HSE06+D3(BJ) predicts that a sheet of ZrSnS2Te2 (Pm) (5 layers) has an electronic density of states near the Fermi level (within about 0.2 eV) of 0.199 states/eV per atom.